{"compound": "monoclinic MoS4Zr", "space_group": "C2/m, #12", "method": "rev-vdW-DF2", "E_form [eV atom⁻¹]": -1.15}
{"compound": "tetragonal Al3Ba2Cd4Cu", "space_group": "P-4m2, #115", "method": "PBEsol+D3(BJ)", "remark": "doubtful: it includes the strain energy of another functional's geometry", "E_form [eV atom⁻¹]": -0.11}
{"compound": "orthorhombic ordered Ir2Si0.5Ge0.5", "space_group": "Pmn2_1, #31", "method": "r²SCAN", "volume [A^3/atom]": 13.9}
{"compound": "trigonal AgF3Li2", "space_group": "P-3m1, #164", "system": "at 3 GPa", "method": "HSE", "effective mass of electrons [m_e]": 1.15}
{"compound": "hexagonal CIn2N2O2", "space_group": "P6_3/mmc, #194", "method": "HSE", "remark": "doubtful: it includes the strain energy of another functional's geometry", "E_form [eV atom⁻¹]": -0.70}
{"compound": "monoclinic AlW5", "space_group": "C2/m, #12", "method": "r²SCAN", "Debye characteristic temperature from elastic data [K]": 371.0}
{"compound": "HfZr2S3Se3", "space_group": "R3", "system": "-1.5% uniaxial strain along [11-20]", "method": "HSE06+D3(BJ)", "calculated direct band gap [eV]": 2.010}
{"compound": "YZnAl", "space_group": "P63/mmc", "system": "-1.2% biaxial strain in the (0001) plane", "method": "r²SCAN", "strain energy Es [meV atom⁻¹]": 3.084, "mean in-plane stress (negative in compression) [GPa]": -2.107}
{"compound": "Co3Au3Sn2", "space_group": "Pm", "system": "+2% uniaxial strain along [010], other dimensions held", "method": "HSE", "calculated E_gap [eV]": 0.00}
{"compound": "triclinic ordered Sr0.5Ca0.5Ti2O5", "space_group": "P1, #1", "method": "MACE-MPA-0 (machine-learned potential)", "Voigt–Reuss–Hill shear modulus [GPa]": 37.31, "Young's modulus (Voigt–Reuss–Hill average) [GPa]": 98.04, "Poisson's ratio (Voigt–Reuss–Hill average)": 0.314, "polycrystalline longitudinal sound velocity [km s⁻¹]": 6.109, "aggregate shear-wave velocity VS [km s⁻¹]": 3.182, "Debye characteristic temperature from elastic data [K]": 445.2}
{"compound": "MnCo3Pd", "space_group": "Imm2", "system": "-2.4% biaxial strain in the (010) plane", "method": "GGA-PBEsol", "remark": "doubtful", "volume [A^3/atom]": 11.0}
{"compound": "trigonal ordered SnS1.5Se0.5", "space_group": "P3m1, #156", "system": "+3% biaxial strain in the (0001) plane", "method": "r²SCAN+D3(BJ)", "effective mass of electrons [m_e]": 0.40}
{"compound": "monoclinic ScSe3Y", "space_group": "P2_1/m, #11", "method": "r²SCAN", "calculated direct band gap [eV]": 1.379}
{"compound": "rhombohedral CuNSTi", "space_group": "R-3m, #166", "method": "PET-OMat-S (machine-learned potential)", "remark": "without LO-TO splitting", "top zone-centre optical mode [cm-1]": 589}
{"compound": "trigonal FrLi3S2", "space_group": "P-3m1, #164", "method": "GGA-PBEsol", "mh* (harmonic average over directions) [m_e]": 2.424, "Voigt–Reuss–Hill shear modulus [GPa]": 4.14, "Young's modulus (Voigt–Reuss–Hill average) [GPa]": 10.68, "elastic stiffness c11 [GPa]": 16.13, "elastic stiffness c12 [GPa]": 7.98}
{"compound": "tetragonal AlPbRh4Sc2", "space_group": "P4/mmm, #123", "method": "rev-vdW-DF2", "volume [A^3/atom]": 16.2}